First-principles data

* Sn2S3Te in Ima2: revTPSS calculated E_gap (HOMO-LUMO) 0.000 eV
* InGa₂As₃ in Cm, monoclinic, Sn dopant on a Ga site (site 1 of 2), under +0.8% of biaxial strain in the (10-10) plane ({211} on the underlying cubic axes), 25% Sn: r2SCAN meta-GGA calculated E_gap (HOMO-LUMO) 0.000 eV